First-principles data

amorphous Ga-Zn-O with Ga:Zn = 5:1, O atom (bonded to 2 Ga and 1 Zn; 2.34 Å from the defect) at an O vacancy (charge 0; the missing O was bonded to 3 Ga; nearest metals Ga at 1.2 Å, Ga at 1.7 Å, Ga at 2.6 Å, Ga at 3.1 Å and Ga at 3.1 Å) / HSE06 on r²SCAN geometries (remark: such values missed their lab check; a learned potential made the glass; includes a lasting rearrangement of the glass) / C_Q(¹⁷O) 5.41 MHz
amorphous In-Ga-O with In:Ga = 1:5, O atom (bonded to 1 In and 3 Ga; 3.06 Å from the defect) at interstitial H (charge -1; as a hydroxyl; nearest metals In at 2.5 Å, Ga at 2.6 Å, Ga at 2.6 Å, In at 3.0 Å and Ga at 3.2 Å) / HSE06 on r²SCAN geometries (remark: such values missed their lab check; a learned potential made the glass; metals trap two of the electrons, and in HSE06 such forms are almost never as stable as charge +1) / C_Q(¹⁷O) 4.08 MHz
amorphous Ga-Zn-O with Ga:Zn = 2:1, O atom (bonded to 1 Ga and 2 Zn; 2.68 Å from the defect) at interstitial H (charge -1; as a hydroxyl; nearest metals Zn at 2.2 Å, Zn at 2.5 Å, Ga at 2.5 Å, Ga at 2.7 Å and Ga at 2.7 Å) / LAK on r²SCAN geometries (remark: such values missed their lab check; a learned potential made the glass; the structure isn't a minimum in HSE06; metals trap two of the electrons; includes a lasting rearrangement of the glass) / C_Q(¹⁷O) 4.38 MHz
a-InGaZnO (In:Ga:Zn = 2:3:1), O atom (bonded to 3 Ga; 3.46 Å from the defect) at interstitial H (charge -1; as a hydroxyl; nearest metals Ga at 2.3 Å, Ga at 2.4 Å, In at 2.7 Å, In at 2.8 Å and In at 3.0 Å) / DFT-r2SCAN (remark: such values missed their lab check; a learned potential made the glass; metals trap two of the electrons, and in HSE06 such forms are almost never as stable as charge +1; includes a lasting rearrangement of the glass) / C_Q(¹⁷O) 5.57 MHz / EFG tensor asymmetry 0.29
amorphous In-Ga-O with In:Ga = 1:2, O atom (bonded to 2 Ga; 3.58 Å from the defect) at an O vacancy (charge +2; the missing O was bonded to 2 In and 1 Ga; nearest metals In at 2.2 Å, In at 2.3 Å, Ga at 2.8 Å, Ga at 3.3 Å and Ga at 3.5 Å) / HSE06 on r²SCAN geometries (remark: such values missed their lab check; a learned potential made the glass; includes a lasting rearrangement of the glass) / C_Q(¹⁷O) 5.18 MHz
amorphous In-Zn oxide (In:Zn = 1:5), O atom (bonded to 3 In and 1 Zn; 3.54 Å from the defect) at interstitial H (charge +1; as a hydroxyl; nearest metals Zn at 2.4 Å, Zn at 2.5 Å, Zn at 2.5 Å, Zn at 2.6 Å and In at 2.7 Å) / DFT-r2SCAN (remark: such values missed their lab check; a learned potential made the glass) / C_Q(¹⁷O) 2.62 MHz / EFG tensor asymmetry 0.82
amorphous Ga-Zn-O with Ga:Zn = 1:1, O atom (bonded to 2 Ga and 1 Zn; to 2 Ga and 2 Zn without the defect; 3.11 Å from the defect) at interstitial H (charge +1; as a hydroxyl; nearest metals Ga at 2.4 Å, Zn at 2.6 Å, Zn at 2.9 Å, Ga at 3.2 Å and Zn at 3.2 Å) / DFT-r2SCAN (remark: such values missed their lab check; a learned potential made the glass; includes a lasting rearrangement of the glass) / C_Q(¹⁷O) 4.60 MHz / EFG tensor asymmetry 0.50
amorphous In₂O₃, O atom (bonded to 3 In; 3.34 Å from the defect) at an O vacancy (charge +2; the missing O was bonded to 4 In; nearest metals In at 2.1 Å, In at 2.3 Å, In at 2.6 Å, In at 2.7 Å and In at 3.3 Å) / DFT-r2SCAN (remark: such values missed their lab check; a learned potential made the glass) / C_Q(¹⁷O) 4.09 MHz / EFG tensor asymmetry 0.46
amorphous In-Ga-O with In:Ga = 2:1, O atom (neighbours Ga at 2.08 Å (which has 5 O), In at 2.17 Å (4 O), In at 2.25 Å (5 O), In at 2.32 Å (6 O); 3.05 Å from the defect) at an O vacancy (charge +2; the missing O was bonded to 3 In; nearest metals In at 2.3 Å, In at 2.6 Å, Ga at 2.9 Å, In at 3.3 Å and Ga at 3.4 Å) / LAK on r²SCAN geometries (remark: such values missed their lab check; a learned potential made the glass) / C_Q(¹⁷O) 5.08 MHz / EFG tensor asymmetry 0.78
amorphous In-Ga-Zn oxide (In:Ga:Zn = 2:1:3), O atom (bonded to 2 In, 1 Ga and 1 Zn; 3.20 Å from the defect) at an O vacancy holding one H (charge -1; as H on metal; the missing O was bonded to 2 In and 2 Zn; nearest metals In at 1.4 Å, In at 2.3 Å, Zn at 2.4 Å, Zn at 3.1 Å and Zn at 3.1 Å) / HSE06 on r²SCAN geometries (remark: such values missed their lab check; a learned potential made the glass; it may ionize in a larger cell; metals trap two of the electrons, and in HSE06 such forms are almost never as stable as charge +1) / C_Q(¹⁷O) -2.87 MHz
a-InGaZnO (In:Ga:Zn = 1:3:2), O atom (bonded to 1 In, 1 Ga and 2 Zn; 3.16 Å from the defect) at interstitial H (charge -1; as H on metal; nearest metals Ga at 1.6 Å, Zn at 1.8 Å, Ga at 3.1 Å, In at 3.2 Å and Ga at 3.3 Å) / HSE06 on r²SCAN geometries (remark: such values missed their lab check; a learned potential made the glass; usually not the lowest form at this charge) / C_Q(¹⁷O) -2.29 MHz
a-InGaZnO (In:Ga:Zn = 5:1:3), O atom (bonded to 3 In; 3.51 Å from the defect) at an O vacancy with one H 2.4 Å away (charge -1; as H on metal; the missing O was bonded to 2 In, 1 Ga and 1 Zn; the metals nearest to the vacant site are In at 1.5 Å, In at 1.8 Å, Zn at 2.6 Å, Ga at 2.9 Å and Zn at 3.7 Å) / HSE06 on r²SCAN geometries (remark: such values missed their lab check; a learned potential made the glass; it may ionize in a larger cell; metals trap two of the electrons, and in HSE06 such forms are almost never as stable as charge +1) / C_Q(¹⁷O) 5.87 MHz
a-InGaZnO (In:Ga:Zn = 3:1:2), O atom (bonded to 1 In and 2 Ga; to 2 In and 2 Ga without the defect; 3.81 Å from the defect) at an O vacancy (charge 0; the missing O was bonded to 4 In; nearest metals In at 2.0 Å, In at 2.1 Å, In at 2.2 Å, In at 2.6 Å and Ga at 3.5 Å) / HSE06 on r²SCAN geometries (remark: such values missed their lab check; a learned potential made the glass; includes a lasting rearrangement of the glass) / C_Q(¹⁷O) 4.07 MHz
amorphous In-Ga-O with In:Ga = 1:1, O atom (bonded to 1 In and 2 Ga; 2.43 Å from the defect) at interstitial H (charge -1; as a hydroxyl; nearest metals Ga at 2.4 Å, In at 2.7 Å, In at 2.8 Å, Ga at 3.0 Å and Ga at 3.1 Å) / LAK on r²SCAN geometries (remark: such values missed their lab check; a learned potential made the glass; it may ionize in a larger cell; metals trap two of the electrons, and in HSE06 such forms are almost never as stable as charge +1) / C_Q(¹⁷O) 3.78 MHz
amorphous Ga-Zn-O with Ga:Zn = 1:2, O atom (bonded to 1 Ga and 3 Zn; 2.65 Å from the defect) at an O vacancy (charge +2; the missing O was bonded to 1 Ga and 3 Zn; nearest metals Ga at 1.8 Å, Zn at 2.2 Å, Zn at 2.3 Å, Zn at 2.3 Å and Zn at 3.1 Å) / LAK on r²SCAN geometries (remark: such values missed their lab check; a learned potential made the glass) / C_Q(¹⁷O) 2.79 MHz
amorphous InGaZnO₄ cooled from the melt at 3 K/ps, O atom (bonded to 2 In and 1 Ga at 1.93 to 2.20 Å), pristine, quenched model 6 / r²SCAN with semicore states (remark: such values missed their lab check; a learned potential made the glass) / C_Q(¹⁷O) 3.83 MHz
a-InGaZnO (In:Ga:Zn = 4:1:1), O atom (bonded to 2 In and 2 Ga; 2.78 Å from the defect) at an O vacancy with one H 4.0 Å away (charge -1; as H on metal; the missing O was bonded to 4 In; the metals nearest to the vacant site are In at 1.7 Å, In at 1.9 Å, In at 2.0 Å, Zn at 3.7 Å and Ga at 3.8 Å) / LAK on r²SCAN geometries (remark: such values missed their lab check; a learned potential made the glass; metals trap two of the electrons, and in HSE06 such forms are almost never as stable as charge +1) / C_Q(¹⁷O) 3.88 MHz
amorphous In-Ga oxide (In:Ga = 3:1), O atom (bonded to 4 In; to 3 In without the defect; 3.75 Å from the defect) at interstitial H (charge -1; as a hydroxyl; nearest metals Ga at 2.4 Å, In at 2.4 Å, In at 2.5 Å, In at 2.7 Å and In at 3.5 Å) / HSE06 on r²SCAN geometries (remark: such values missed their lab check; a learned potential made the glass; metals trap two of the electrons, and in HSE06 such forms are almost never as stable as charge +1; includes a lasting rearrangement of the glass) / C_Q(¹⁷O) 4.27 MHz
a-InGaZnO (In:Ga:Zn = 10:1:1), O atom (bonded to 3 In and 1 Zn; 3.96 Å from the defect) at an O vacancy with one H 2.1 Å away (charge -1; as H on metal; the missing O was bonded to 3 In and 1 Zn; the metals nearest to the vacant site are In at 1.6 Å, In at 1.8 Å, Zn at 2.4 Å, In at 2.8 Å and In at 3.5 Å) / HSE06 on r²SCAN geometries (remark: such values missed their lab check; a learned potential made the glass; it may ionize in a larger cell; metals trap two of the electrons, and in HSE06 such forms are almost never as stable as charge +1; the sign means little, as η is near 1) / C_Q(¹⁷O) -1.60 MHz
amorphous In-Zn-O with In:Zn = 1:1, O atom (bonded to 3 In; 3.63 Å from the defect) at an O vacancy (charge +2; the missing O was bonded to 3 In and 1 Zn; nearest metals Zn at 1.8 Å, In at 2.5 Å, In at 2.7 Å, In at 2.7 Å and Zn at 3.0 Å) / DFT-r2SCAN (remark: such values missed their lab check; a learned potential made the glass; includes a lasting rearrangement of the glass) / C_Q(¹⁷O) 5.87 MHz / EFG tensor asymmetry 0.19
a-InGaZnO (In:Ga:Zn = 3:1:1), O atom (bonded to 4 In; 3.93 Å from the defect) at an O vacancy with one H 2.8 Å away (charge -1; as H on metal; the missing O was bonded to 3 In; the metals nearest to the vacant site are In at 1.6 Å, In at 1.8 Å, In at 2.3 Å, In at 3.2 Å and Ga at 3.6 Å) / LAK on r²SCAN geometries (remark: such values missed their lab check; a learned potential made the glass; it may ionize in a larger cell; metals trap two of the electrons, and in HSE06 such forms are almost never as stable as charge +1) / C_Q(¹⁷O) 2.61 MHz
amorphous Ga₂O₃, O atom (neighbours Ga at 1.92 Å (which has 4 O), Ga at 2.00 Å (4 O), Ga at 2.01 Å (5 O), Ga at 2.34 Å (5 O); 2.07 Å from the defect) at an O vacancy (charge +2; the missing O was bonded to 3 Ga; nearest metals Ga at 1.7 Å, Ga at 2.1 Å, Ga at 2.8 Å, Ga at 3.1 Å and Ga at 3.6 Å) / DFT-r2SCAN (remark: such values missed their lab check; a learned potential made the glass; includes a lasting rearrangement of the glass) / C_Q(¹⁷O) -4.22 MHz / EFG tensor asymmetry 0.79
a-InGaZnO (In:Ga:Zn = 1:2:1), O atom (bonded to 1 In, 1 Ga and 1 Zn; 2.78 Å from the defect) at interstitial H (charge -1; as H on metal; nearest metals Ga at 1.6 Å, Zn at 2.6 Å, Ga at 2.8 Å, Zn at 2.9 Å and In at 3.0 Å) / LAK on r²SCAN geometries (remark: such values missed their lab check; a learned potential made the glass; usually not the lowest form at this charge; includes a lasting rearrangement of the glass) / C_Q(¹⁷O) 4.64 MHz
amorphous In-Ga-Zn oxide (In:Ga:Zn = 5:1:6), O atom (bonded to 1 In and 3 Zn; 3.50 Å from the defect) at an O vacancy holding two H (charge +2; as one H on metal and a hydroxyl; the missing O was bonded to 2 In and 1 Ga; nearest metals Ga at 1.8 Å, In at 2.3 Å, In at 2.4 Å, Zn at 3.4 Å and Zn at 3.7 Å) / LAK on r²SCAN geometries (remark: such values missed their lab check; a learned potential made the glass) / C_Q(¹⁷O) 3.19 MHz
a-InGaZnO (In:Ga:Zn = 2:1:2), O atom (bonded to 1 Ga and 2 Zn; 2.98 Å from the defect) at interstitial H (charge -1; as H on metal; nearest metals Ga at 1.7 Å, In at 1.8 Å, Zn at 3.0 Å, In at 3.0 Å and Zn at 3.1 Å) / DFT-r2SCAN (remark: such values missed their lab check; a learned potential made the glass; usually not the lowest form at this charge; includes a lasting rearrangement of the glass) / C_Q(¹⁷O) 2.63 MHz / EFG tensor asymmetry 0.39
a-InGaZnO (In:Ga:Zn = 1:1:4), O atom (bonded to 1 In and 2 Ga; 3.86 Å from the defect) at interstitial H (charge +1; as a hydroxyl; nearest metals Zn at 2.3 Å, Ga at 2.4 Å, Zn at 2.5 Å, Ga at 2.6 Å and Zn at 3.1 Å) / LAK on r²SCAN geometries (remark: such values missed their lab check; a learned potential made the glass; includes a lasting rearrangement of the glass) / C_Q(¹⁷O) 4.31 MHz
amorphous Ga-Zn-O with Ga:Zn = 1:5, O atom (bonded to 4 Zn; 3.80 Å from the defect) at interstitial H (charge +1; as a hydroxyl; nearest metals Zn at 2.4 Å, Zn at 2.4 Å, Zn at 2.5 Å, Zn at 2.6 Å and Zn at 2.8 Å) / LAK on r²SCAN geometries (remark: such values missed their lab check; a learned potential made the glass; includes a lasting rearrangement of the glass) / C_Q(¹⁷O) 2.03 MHz
a-InGaZnO (In:Ga:Zn = 1:4:1), O atom (bonded to 1 In and 2 Ga; 3.43 Å from the defect) at an O vacancy with one H 2.6 Å away (charge -1; as H on metal; the missing O was bonded to 1 In and 2 Ga; the metals nearest to the vacant site are Ga at 1.4 Å, In at 1.9 Å, Ga at 2.1 Å, Zn at 3.1 Å and Ga at 3.4 Å) / HSE06 on r²SCAN geometries (remark: such values missed their lab check; a learned potential made the glass; metals trap two of the electrons, and in HSE06 such forms are almost never as stable as charge +1) / C_Q(¹⁷O) 5.53 MHz
amorphous In-Ga-Zn oxide (In:Ga:Zn = 2:1:1), O atom (bonded to 3 In and 1 Ga; 2.62 Å from the defect) at an O vacancy (charge 0; the missing O was bonded to 1 In, 2 Ga and 1 Zn; nearest metals Ga at 1.6 Å, Ga at 1.6 Å, In at 2.2 Å, Zn at 2.4 Å and In at 3.7 Å) / HSE06 on r²SCAN geometries (remark: such values missed their lab check; a learned potential made the glass; the sign means little, as η is near 1) / C_Q(¹⁷O) -2.40 MHz
a-InGaZnO (In:Ga:Zn = 1:3:6), O atom (bonded to 1 Ga and 3 Zn at 1.81 to 2.36 Å), pristine, quenched model 5 / r²SCAN with semicore states (remark: such values missed their lab check; a learned potential made the glass) / C_Q(¹⁷O) 4.15 MHz
amorphous In-Zn-O with In:Zn = 5:1, O atom (bonded to 3 In and 1 Zn; 3.27 Å from the defect) at an O vacancy (charge +2; the missing O was bonded to 4 In; nearest metals In at 2.3 Å, In at 2.7 Å, In at 2.7 Å, In at 2.8 Å and In at 3.4 Å) / HSE06 on r²SCAN geometries (remark: such values missed their lab check; a learned potential made the glass) / C_Q(¹⁷O) -2.98 MHz
a-InGaZnO (In:Ga:Zn = 3:2:1), O atom (bonded to 1 In and 2 Ga; 2.69 Å from the defect) at an O vacancy holding one H (charge +1; as H on metal; the missing O was bonded to 2 In and 2 Ga; nearest metals Ga at 1.8 Å, Ga at 2.1 Å, In at 2.5 Å, In at 2.6 Å and In at 3.6 Å) / HSE06 on r²SCAN geometries (remark: such values missed their lab check; a learned potential made the glass) / C_Q(¹⁷O) 4.44 MHz